Calculated properties

According to r2SCAN meta-GGA, ErNiC2 in Amm2, #38 has a Vzz at the Ni nucleus of -0.80 ×10²¹ V/m², a η of the EFG at Ni of 0.22, an unsigned quadrupole coupling constant (QCC) of Ni of 3.13 MHz, a highest nuclear quadrupole resonance frequency of nickel of 1.58 MHz, a Vzz at the C nucleus of -2.69 ×10²¹ V/m² and a η of the EFG at C of 0.25. According to r2SCAN meta-GGA, Tb2Co2Al in Immm, #71 has a Vzz at the Co nucleus of 1.04 ×10²¹ V/m², a η of the EFG at Co of 0.93, an unsigned quadrupole coupling constant (QCC) of Co of 10.6 MHz, a highest nuclear quadrupole resonance frequency of cobalt of 2.06 MHz, a Vzz at the Al nucleus of 2.25 ×10²¹ V/m² and a η of the EFG at Al of 0.80. According to r2SCAN meta-GGA, Hf4Ta2C3As3 in C2/c, #15 has a Vzz at the Ta nucleus of 5.24 ×10²¹ V/m², a η of the EFG at Ta of 0.44, an unsigned quadrupole coupling constant (QCC) of Ta of 402 MHz and a highest nuclear quadrupole resonance frequency of tantalum of 84.4 MHz. According to r2SCAN meta-GGA, Sc4NiZn2Ga in R-3m has a Vzz at the Ni nucleus of 1.48 ×10²¹ V/m², a η of the EFG at Ni of 0.00, an unsigned quadrupole coupling constant (QCC) of Ni of 5.79 MHz, a highest nuclear quadrupole resonance frequency of nickel of 2.89 MHz, a Vzz at the Zn nucleus of 0.70 ×10²¹ V/m² and a η of the EFG at Zn of 0.00. According to r2SCAN meta-GGA, GdAl2 in Fd-3m has a Vzz at the Gd nucleus of 0.00 ×10²¹ V/m², a Vzz at the Al nucleus of 1.04 ×10²¹ V/m², a η of the EFG at Al of 0.00, an unsigned quadrupole coupling constant (QCC) of Al of 3.68 MHz and a highest nuclear quadrupole resonance frequency of aluminum of 1.10 MHz. According to r2SCAN meta-GGA, SrRh2Ge2 in I4/mmm, #139 has a Vzz at the Ge nucleus of 5.73 ×10²¹ V/m², a η of the EFG at Ge of 0.00, an unsigned quadrupole coupling constant (QCC) of Ge of 27.2 MHz and a highest nuclear quadrupole resonance frequency of germanium of 4.53 MHz. According to r²SCAN+U, NaTl3Cu4Te2O12 in C2/m, #12 has a Vzz at the Na nucleus of -1.02 ×10²¹ V/m², a η of the EFG at Na of 0.67, an unsigned quadrupole coupling constant (QCC) of Na of 2.58 MHz, a highest nuclear quadrupole resonance frequency of sodium of 1.38 MHz, a Vzz at the Cu nucleus of -14.5 ×10²¹ V/m² and a η of the EFG at Cu of 0.21. According to r2SCAN meta-GGA, MgPd2Si2 in Fmmm has a Vzz at the Mg nucleus of 0.36 ×10²¹ V/m², a η of the EFG at Mg of 0.88, an unsigned quadrupole coupling constant (QCC) of Mg of 1.71 MHz, a highest nuclear quadrupole resonance frequency of magnesium of 0.461 MHz, a Vzz at the Pd nucleus of -3.09 ×10²¹ V/m² and a η of the EFG at Pd of 0.01. At the r²SCAN+rVV10 level, Fr2KAt3 in P-3m1 shows a Vzz at the Fr nucleus of -5.68 ×10²¹ V/m², a η of the EFG at Fr of 0.00, a Vzz at the K nucleus of 0.54 ×10²¹ V/m², a η of the EFG at K of 0.00, an unsigned quadrupole coupling constant (QCC) of K of 0.793 MHz and a highest nuclear quadrupole resonance frequency of potassium of 0.397 MHz. At the r2SCAN meta-GGA level, ScCoB2 in Pnma, #62 shows a Vzz at the Sc nucleus of -1.94 ×10²¹ V/m², a η of the EFG at Sc of 0.27, an unsigned quadrupole coupling constant (QCC) of Sc of 10.3 MHz, a highest nuclear quadrupole resonance frequency of scandium of 2.20 MHz, a Vzz at the Co nucleus of -4.59 ×10²¹ V/m² and a η of the EFG at Co of 0.45. At the r2SCAN meta-GGA level, La2PtAu3Sn4 in P-4m2 shows a Vzz at the La nucleus of 3.16 ×10²¹ V/m², a η of the EFG at La of 0.51, an unsigned quadrupole coupling constant (QCC) of La of 15.7 MHz and a highest nuclear quadrupole resonance frequency of lanthanum of 3.28 MHz. At the r²SCAN+rVV10 level, C12H6N2O2S2 in P21/c shows a Vzz at the O nucleus of -13.3 ×10²¹ V/m², a η of the EFG at O of 0.39, an unsigned quadrupole coupling constant (QCC) of O of 8.23 MHz, a highest nuclear quadrupole resonance frequency of oxygen of 2.40 MHz, a Vzz at the N nucleus of -6.87 ×10²¹ V/m² and a η of the EFG at N of 0.38. At the r²SCAN+rVV10 level, GdSiI in P-3m1, #164 shows a Vzz at the Gd nucleus of -4.04 ×10²¹ V/m², a η of the EFG at Gd of 0.00, an unsigned quadrupole coupling constant (QCC) of Gd of 124 MHz, a highest nuclear quadrupole resonance frequency of gadolinium of 62.0 MHz, a Vzz at the Si nucleus of -3.49 ×10²¹ V/m² and a η of the EFG at Si of 0.00. According to r²SCAN+rVV10, ordered Sr0.5Ca0.5As in P-62m, #189 has a Vzz at the Sr nucleus of -1.33 ×10²¹ V/m², a η of the EFG at Sr of 0.08, an unsigned quadrupole coupling constant (QCC) of Sr of 9.83 MHz, a highest nuclear quadrupole resonance frequency of strontium of 1.64 MHz, a Vzz at the Ca nucleus of -0.94 ×10²¹ V/m² and a η of the EFG at Ca of 0.12. According to r2SCAN meta-GGA, FeGeAsO in Pmc21 has a Vzz at the Fe nucleus of 11.8 ×10²¹ V/m², a η of the EFG at Fe of 0.12, a Vzz at the Ge nucleus of 9.22 ×10²¹ V/m², a η of the EFG at Ge of 0.51, an unsigned quadrupole coupling constant (QCC) of Ge of 43.7 MHz and a highest nuclear quadrupole resonance frequency of germanium of 7.13 MHz. According to r²SCAN+rVV10, C15H15N3O2S in P-1, #2 has a Vzz at the S nucleus of 21.6 ×10²¹ V/m², a η of the EFG at S of 0.51, an unsigned quadrupole coupling constant (QCC) of S of 36.3 MHz and a highest nuclear quadrupole resonance frequency of sulfur of 18.9 MHz. At the r2SCAN meta-GGA level, ZrRhIrSn in I-4m2, #119 shows a Vzz at the Sn nucleus of 6.85 ×10²¹ V/m² and a η of the EFG at Sn of 0.00. According to r2SCAN meta-GGA, GdYPt4Sn2 in P-6m2, #187 has a Vzz at the Gd nucleus of -7.70 ×10²¹ V/m², a η of the EFG at Gd of 0.00, an unsigned quadrupole coupling constant (QCC) of Gd of 237 MHz, a highest nuclear quadrupole resonance frequency of gadolinium of 118 MHz, a Vzz at the Y nucleus of -3.95 ×10²¹ V/m² and a η of the EFG at Y of 0.01. According to r2SCAN meta-GGA, ZrGeTe in P4/nmm, #129 has a Vzz at the Zr nucleus of 2.30 ×10²¹ V/m², a η of the EFG at Zr of 0.00, an unsigned quadrupole coupling constant (QCC) of Zr of 9.79 MHz, a highest nuclear quadrupole resonance frequency of zirconium of 2.94 MHz, a Vzz at the Ge nucleus of -16.6 ×10²¹ V/m² and a η of the EFG at Ge of 0.00. At the r2SCAN meta-GGA level, Sr2SnSi2 in Cmmm shows a Vzz at the Sr nucleus of 2.58 ×10²¹ V/m², a η of the EFG at Sr of 0.23, an unsigned quadrupole coupling constant (QCC) of Sr of 19.0 MHz, a highest nuclear quadrupole resonance frequency of strontium of 3.15 MHz, a Vzz at the Sn nucleus of -23.6 ×10²¹ V/m² and a η of the EFG at Sn of 0.73. According to r²SCAN+rVV10, Cs2PaCl6 in Fm-3m, #225 has a Vzz at the Cs nucleus of 0.00 ×10²¹ V/m², a Vzz at the Pa nucleus of 0.00 ×10²¹ V/m², a Vzz at the Cl nucleus of 0.90 ×10²¹ V/m², a η of the EFG at Cl of 0.00, an unsigned quadrupole coupling constant (QCC) of Cl of 1.77 MHz and a highest nuclear quadrupole resonance frequency of chlorine of 0.886 MHz. According to r2SCAN meta-GGA, YCuS2 in P-421m has a Vzz at the Y nucleus of 3.34 ×10²¹ V/m², a η of the EFG at Y of 0.99, a Vzz at the Cu nucleus of 3.71 ×10²¹ V/m², a η of the EFG at Cu of 0.00, an unsigned quadrupole coupling constant (QCC) of Cu of 19.7 MHz and a highest nuclear quadrupole resonance frequency of copper of 9.87 MHz. At the r²SCAN+rVV10 level, Ba2CaCl6 in Immm shows a Vzz at the Ba nucleus of -1.07 ×10²¹ V/m², a η of the EFG at Ba of 0.67, an unsigned quadrupole coupling constant (QCC) of Ba of 6.13 MHz, a highest nuclear quadrupole resonance frequency of barium of 3.29 MHz, a Vzz at the Ca nucleus of -0.58 ×10²¹ V/m² and a η of the EFG at Ca of 0.58. According to r2SCAN meta-GGA, Bf-TiB has a Vzz at the Ti nucleus of 1.52 ×10²¹ V/m², a η of the EFG at Ti of 0.93, an unsigned quadrupole coupling constant (QCC) of Ti of 9.08 MHz, a highest nuclear quadrupole resonance frequency of titanium of 1.77 MHz, a Vzz at the B nucleus of -0.11 ×10²¹ V/m² and a η of the EFG at B of 0.27.